Q: What does r2SCAN-D4/SMD//B3LYP-D4 give for the aqueous cleavage of the Si-N bond of SiF3-N(SiH3)2 (a cluster model of silicon nitride) by water (helped by F⁻) (3 further explicit waters, etchant at 1 mol/L, an alternative to the lowest path found, associative path) (remark: this method missed its lab check; ωB97M-V's Si-N barriers are far below those from measured etch rates)?
A: The ΔG‡(25 °C, largest rise from reactants or any earlier minimum) is 70.5 kJ mol⁻¹.

Task: estimate the ωB97M-V/C-PCM//B3LYP-D4 result for the aqueous cleavage of the Si-O bond of Si(CH3)2(CH2OC(O)(C(CH3)(=CH2)))-OCH3 by acid hydrolysis with H3O⁺ (explicit solvation by 3 further H2O, 1 mol dm⁻³ etchant, by an associative mechanism) (remark: this method missed its lab check).
Answer: ΔG‡(25 °C, largest rise from reactants or any earlier minimum) 63.6 kJ mol⁻¹ and log10 k (Eyring, per bond, k in s⁻¹, 25 °C, 1 M etchant) 1.7

Q: What does PBE0-D3(BJ)/SMD//B3LYP-D4 give for the breaking of the Si-O bond in a cluster model of SiO<sub>2</sub>, Si(OH)<sub>2</sub>F-OSi(OH)<sub>3</sub>, on reaction with H<sub>2</sub>F<sub>3</sub>⁻ in the aqueous phase (3 additional explicit H₂O, etchant at 1 mol L⁻¹, alternative pathway (associative) rather than the lowest found) (remark: this method missed its lab check)?
A: The ΔG‡(25 °C, largest rise from reactants or any earlier minimum) is 36.9 kJ mol⁻¹.

Q: What does LC-ωPBE-D3(BJ)/SMD//B3LYP-D4 give for Ge–Si bond oxidation by peracetic acid (PAA) in water for the Ge(OSiH<sub>3</sub>)<sub>2</sub>(SiH<sub>3</sub>)-SiH<sub>3</sub> cluster model of SiGe beneath its native oxide (1 M etchant plus 3 more explicit water molecules, one-step oxidation channel, not the lowest channel identified) (remark: this method missed its lab check; ωB97M-V's barriers for Ge and SiGe are far above those from measured etch rates)?
A: The ΔG‡(25 °C, largest rise from reactants or any earlier minimum) is 110.4 kJ mol⁻¹.

Task: estimate the PBE0-D3(BJ)/SMD//B3LYP-D4 result for W–O bond cleavage in WO<sub>2</sub>(OH)-OWO<sub>2</sub>OH (a cluster model of WO<sub>3</sub>) by HF together with H<sub>3</sub>O⁺ in aqueous solution (3 additional explicit water molecules, 1 M pre-associated etchant, alternative to the lowest pathway found, incoming group binds to the metal first) (remark: this method missed its lab check; the metal has fewer neighbors than in many solids, so may react far more easily than its film; the metal may hold too few waters; ωB97M-V's barriers on metals are below measured ones; forms with a further bridge, which can be much lower, were left out).
Answer: ΔG‡(25 °C, largest rise from reactants or any earlier minimum) 46.9 kJ mol⁻¹

Task: estimate the r2SCAN-D4/SMD//B3LYP-D4 result for the hydrolysis of the Si–C bond of Si(OH)F<sub>2</sub>-CH<sub>3</sub> (a low-k organosilicate cluster model) in aqueous solution (pure water, 3 explicit water molecules added, associative alternative to the lowest pathway identified) (remark: this method missed its lab check).
Answer: ΔG‡(25 °C, largest rise from reactants or any earlier minimum) 145.2 kJ mol⁻¹

Q: What does PBE0-D3(BJ)/SMD//B3LYP-D4 give for the rupture of the Si–N linkage of Si(NH<sub>2</sub>)F<sub>2</sub>–N(SiH<sub>3</sub>)<sub>2</sub> (a molecular model of silicon nitride) by HF and H<sub>3</sub>O⁺ acting together in water (associative route in 1 M pre-associated etchant with 3 extra explicit solvent waters, an alternative to the lowest-lying route located) (remark: this method missed its lab check; ωB97M-V's Si-N barriers are far below those from measured etch rates)?
A: The ΔG‡(25 °C, largest rise from reactants or any earlier minimum) is 31.0 kJ mol⁻¹.

Q: What does DLPNO-CCSD(T)/CBS//B3LYP-D4 plus ωB97M-V/SMD solvation give for the aqueous cleavage of the Si-H bond of Si(OSiH3)3-H (a cluster model of silicon's native oxide) by F⁻ (explicit solvation by 3 further H2O, 1 mol dm⁻³ etchant, by an associative mechanism) (remark: this method missed its lab check)?
A: The ΔG‡(25 °C, largest rise from reactants or any earlier minimum) is 91.6 kJ mol⁻¹ and the log10 k (Eyring, per bond, k in s⁻¹, 25 °C, 1 M etchant) is -3.3.

Task: estimate the PBE0-D3(BJ)/SMD//B3LYP-D4 result for the aqueous oxidation of the Si-Si bond of SiH(OH)-SiH2 in the ring SiH(OH)(SiH2)4 (a cluster model of amorphous silicon) by HO2⁻ (3 additional explicit water molecules, 1 M etchant, stepwise oxidation) (remark: this method missed its lab check).
Answer: ΔG‡(25 °C, largest rise from reactants or any earlier minimum) 33.7 kJ mol⁻¹ and log10 k (Eyring, per bond, k in s⁻¹, 25 °C, 1 M etchant) 6.9

Task: estimate the LC-ωPBE-D3(BJ)/SMD//B3LYP-D4 result for the wet-etch reaction in which liquid water breaks the Ge-Ge bond of germanium modeled as a Ge(GeH<sub>3</sub>)<sub>2</sub>F-GeH<sub>3</sub> cluster (in pure water, 3 extra waters treated explicitly, direct reaction without adduct formation, not the most favorable pathway found) (remark: this method missed its lab check; ωB97M-V's barriers for Ge and SiGe are far above those from measured etch rates).
Answer: ΔG‡(25 °C, largest rise from reactants or any earlier minimum) 164.9 kJ mol⁻¹

Task: estimate the LC-ωPBE-D3(BJ)/SMD//B3LYP-D4 result for acid hydrolysis of the Si–O bond in the SiO<sub>2</sub> cluster model Si(OSiH<sub>3</sub>)<sub>3</sub>-OH by aqueous H<sub>3</sub>O⁺ (explicit solvation by 3 further H2O, 1 mol dm⁻³ etchant, by an associative mechanism) (remark: this method missed its lab check; probably too high, as the hydronium must stay beside the bond).
Answer: ΔG‡(25 °C, largest rise from reactants or any earlier minimum) 78.7 kJ mol⁻¹ and log10 k (Eyring, per bond, k in s⁻¹, 25 °C, 1 M etchant) -1.0

Q: What does ωB97M-V/C-PCM//B3LYP-D4 give for HF<sub>2</sub>⁻ attack on Ge(SiH<sub>3</sub>)<sub>2</sub>(OH)–H (molecular model of SiGe) in water with rupture of the Ge–H bond (3 additional explicit H₂O, etchant at 1 mol L⁻¹, alternative pathway (associative) rather than the lowest found) (remark: this method missed its lab check; rough, as a constrained structure stands in for a saddle; ωB97M-V's barriers for Ge and SiGe are far above those from measured etch rates)?
A: The ΔG‡(25 °C, largest rise from reactants or any earlier minimum) is 114.8 kJ mol⁻¹.

Q: What does r2SCAN-D4/SMD//B3LYP-D4 give for W-O bond breaking by H<sub>3</sub>PO<sub>4</sub>(aq) in WO<sub>3</sub> modeled as a WO<sub>2</sub>(OH)-OWO<sub>2</sub>OH cluster (3 additional explicit water molecules, 1 M etchant, pathway in which the metal first binds the incoming group) (remark: this method missed its lab check; rough, as its top isn't a saddle; the metal has fewer neighbors than in many solids, so may react far more easily than its film; the metal may hold too few waters; ωB97M-V's barriers on metals are below measured ones; forms with a further bridge, which can be much lower, were left out)?
A: The ΔG‡(25 °C, largest rise from reactants or any earlier minimum) is 34.4 kJ mol⁻¹ and the log10 k (Eyring, per bond, k in s⁻¹, 25 °C, 1 M etchant) is 6.8.

Task: estimate the r2SCAN-D4/SMD//B3LYP-D4 result for the aqueous cleavage of the Si-O bond of SiF3-OAs(OH)2 (a cluster model of arsenic-doped oxide) by F⁻ (explicit solvation by 3 further H2O, 1 mol dm⁻³ etchant, by an associative mechanism) (remark: this method missed its lab check).
Answer: ΔG‡(25 °C, largest rise from reactants or any earlier minimum) 26.0 kJ mol⁻¹ and log10 k (Eyring, per bond, k in s⁻¹, 25 °C, 1 M etchant) 8.2

Q: What does LC-ωPBE-D3(BJ)/SMD//B3LYP-D4 give for Ti–N bond scission by H<sub>3</sub>PO<sub>4</sub>(aq) in the Ti(OH)<sub>3</sub>-NH<sub>2</sub> cluster model of an oxidized Ti nitride surface (3 additional explicit water molecules, 1 M etchant, pathway in which the metal first binds the incoming group) (remark: this method missed its lab check; the metal has fewer neighbors than in many solids, so may react far more easily than its film; the metal may hold too few waters; ωB97M-V's barriers on metals are below measured ones)?
A: The ΔG‡(25 °C, largest rise from reactants or any earlier minimum) is 45.3 kJ mol⁻¹ and the log10 k (Eyring, per bond, k in s⁻¹, 25 °C, 1 M etchant) is 4.9.

Task: estimate the LC-ωPBE-D3(BJ)/SMD//B3LYP-D4 result for the aqueous oxidation of the Si-Sb bond of SiH2(OH)-SbH2 (a cluster model of antimony-doped silicon) by H2O2 (3 further explicit waters, etchant at 1 mol/L, multistep oxidation) (remark: this method missed its lab check).
Answer: ΔG‡(25 °C, largest rise from reactants or any earlier minimum) 107.4 kJ mol⁻¹ and log10 k (Eyring, per bond, k in s⁻¹, 25 °C, 1 M etchant) -6.0